First-principles data

| compound | symmetry | system | experimental value | functional | remark | result |
|---|---|---|---|---|---|---|
| rock salt tin monoarsenide | Fm-3m | - | - | DFT-PBE | doubtful | density of states within about 0.2 eV of the Fermi level 0.326 states/eV per atom |
| IrCoAl2 | - | film, in (110) orientation,, ≈8 Å thick, Al → Ag substitution at the outermost Al sites | - | DFT-PBEsol | - | density of states within about 0.2 eV of the Fermi level 0.998 states/eV per atom; spin polarisation near the Fermi level -39.40 %; largest spin moment on one atom 1.471 μB |
| Pt3Au(0 0 1) surface | C2/c | slab thickness = 9.1 Å | - | DFT-PBEsol | doubtful | density of states within about 0.2 eV of the Fermi level 1.298 states/eV per atom |
| PtCuSn2 | - | film, in (10-10) orientation,, ≈11 Å thick, Sn → Ge substitution at the outermost Sn sites | - | DFT-PBE | - | density of states within about 0.2 eV of the Fermi level 0.498 states/eV per atom |
| Au2AgSn(11-20) surface | P-6m2 | slab thickness = 8.3 Å | - | DFT (LDA) | - | density of states within about 0.2 eV of the Fermi level 0.301 states/eV per atom |
| barium diazenide (BaN2) | C2/c | (0 1 0) facet, slab thickness = 4.4 Å | - | DFT-PBEsol | - | density of states within about 0.2 eV of the Fermi level 0.553 states/eV per atom |
| dhcp aluminium | - | - | - | PBEsol+D3(BJ) | - | density of states within about 0.2 eV of the Fermi level 0.392 states/eV per atom; mean Fermi velocity 12.79 10⁵ m/s |
| L10 AuCu(1 1 0) surface | P4/mmm | slab thickness = 16.0 Å | - | DFT (LDA) | - | density of states within about 0.2 eV of the Fermi level 0.319 states/eV per atom |
| HfWTe8(1 0 0) surface | P422 | slab thickness = 19.4 Å | - | DFT-PBEsol | - | density of states within about 0.2 eV of the Fermi level 0.515 states/eV per atom |
| Li3Al2 | R-3m | (10-11) surface, 11.1 Å film | - | optB88-vdW | - | density of states within about 0.2 eV of the Fermi level 0.310 states/eV per atom |
| PdCu3As2 | P-4m2 | (001) surface, 11.8 Å film | - | DFT (LDA) | - | density of states within about 0.2 eV of the Fermi level 0.454 states/eV per atom |
| Sc2CO(10-10) surface | R-3m | slab thickness = 5.6 Å | - | DFT-r2SCAN | - | density of states within about 0.2 eV of the Fermi level 0.482 states/eV per atom |
| epsilon-titanium(II) oxide | - | - | - | DFT (LDA) | doubtful | density of states within about 0.2 eV of the Fermi level 0.155 states/eV per atom |
| MnFe2Co | P4mm | - | - | DFT (LDA) | - | density of states within about 0.2 eV of the Fermi level 0.839 states/eV per atom; mean Fermi velocity 2.275 10⁵ m/s; spin polarisation near the Fermi level 45.70 %; largest spin moment on one atom 2.640 μB |
| Hf2TiC2O(1 1 0) surface | I4/mmm | slab thickness = 4.5 Å | - | DFT-PBEsol | - | density of states within about 0.2 eV of the Fermi level 0.420 states/eV per atom |
| In5Sn | C2/m | (010) surface, 5.1 Å film | - | DFT-PBEsol | - | density of states within about 0.2 eV of the Fermi level 0.498 states/eV per atom |
| Fe2PtNi9 | P-3m1 | (0001) surface, 12.4 Å film | - | DFT-r2SCAN | - | density of states within about 0.2 eV of the Fermi level 0.696 states/eV per atom; spin polarisation near the Fermi level -46.89 %; largest spin moment on one atom 3.338 μB |
| Pd | Fm-3m | (001) surface, 5.9 Å film | - | revPBE | - | density of states within about 0.2 eV of the Fermi level 2.278 states/eV per atom |
| In2CN | R-3m | - | - | DFT-r2SCAN | - | density of states within about 0.2 eV of the Fermi level 0.423 states/eV per atom; mean Fermi velocity 5.012 10⁵ m/s |
| Fe2Co3(0 0 1) surface | I4/mmm | slab thickness = 14.2 Å | - | DFT-PBE | - | density of states within about 0.2 eV of the Fermi level 0.667 states/eV per atom; spin polarisation near the Fermi level -54.62 %; largest spin moment on one atom 2.733 μB |
| FeMoSi2 | - | film, in (001) orientation,, about 9 Å thick, orientation given in the ordered crystal's axes, with chromium in place of the outermost molybdenum | - | DFT-r2SCAN | - | density of states within about 0.2 eV of the Fermi level 0.511 states/eV per atom; spin polarisation near the Fermi level -10.79 %; largest spin moment on one atom 3.071 μB |
| HfZrSi2(1 0 0) surface | Pmn21 | slab thickness = 3.8 Å | - | DFT-PBE | doubtful | density of states within about 0.2 eV of the Fermi level 0.550 states/eV per atom |
| TaNbS4 | Cm | 2D slab, 2-layer-thick film | - | DFT-PBE | - | density of states within about 0.2 eV of the Fermi level 0.736 states/eV per atom |
| HfSeTe | P-3m1 | 2D slab, 4-layer-thick film | - | DFT-PBE | - | density of states within about 0.2 eV of the Fermi level 0.215 states/eV per atom |
| TaVC2 | P4/mmm | (110) surface, 8.6 Å film | - | DFT-PBEsol | - | density of states within about 0.2 eV of the Fermi level 0.517 states/eV per atom |
| NbWGe2Si2 | C2/m | (100) surface, 16.3 Å film | - | r²SCAN+rVV10 | - | density of states within about 0.2 eV of the Fermi level 0.421 states/eV per atom |
| CsCl-type VFe | - | - | ordered moment = 0.91 μB (for Fe, ordered alloy, average Fe moment) | DFT (LDA) | - | density of states within about 0.2 eV of the Fermi level 1.503 states/eV per atom; mean Fermi velocity 2.527 10⁵ m/s; spin polarisation near the Fermi level 58.66 %; largest spin moment on one atom 0.773 μB |
| TiMo(0 1 0) surface | Cmmm | slab thickness = 11.6 Å | - | WC | - | density of states within about 0.2 eV of the Fermi level 1.158 states/eV per atom |
| CoCuGaAs | Pmn21 | (010) surface, 17.3 Å film | - | RPBE | - | density of states within about 0.2 eV of the Fermi level 0.541 states/eV per atom |
| rock-salt ScS | Fm-3m | - | - | DFT-PBEsol | - | density of states within about 0.2 eV of the Fermi level 0.507 states/eV per atom; mean Fermi velocity 7.516 10⁵ m/s |
| B1 lanthanum monoarsenide(0 0 1) surface | - | slab thickness = 12.4 Å | - | DFT-PBE | doubtful | density of states within about 0.2 eV of the Fermi level 0.051 states/eV per atom |
| BaCu(10-10) surface | P63/mmc | slab thickness = 7.8 Å | - | DFT-PBE | - | density of states within about 0.2 eV of the Fermi level 0.830 states/eV per atom |